{"compound": "wurtzite GaN", "space_group": "P63mc", "system": "Cd on Ga's site next to Mn on Ga's site, charge -1, spin 2, about Cs symmetry, nucleus: Ga with 4 N at 1.91 to 1.95 Å, 3.21 Å from the atom with the most spin, mean of 2 alike", "method": "DD-PBE0 on HSE06 geometries", "⁶⁹Ga quadrupolar coupling constant CQ [MHz]": -11.5, "N↑ − N↓ in the atom's Voronoi cell [electrons]": 0.007}
{"compound": "β-Ga2O3", "system": "Mg_Ga–N_O center, charge +3, spin 1/2, on the O site with 3 Ga at a mean 1.91 Å and the Ga site with 6 O at a mean 2.00 Å, about C1 symmetry, nucleus: Ga with 6 O at 1.89 to 2.25 Å, 3.01 Å from the atom with the most spin", "method": "HSE06", "⁶⁹Ga quadrupolar coupling constant CQ [MHz]": 23.2, "η_EFG": 0.34, "N↑ − N↓ in the atom's Voronoi cell [electrons]": 0.001}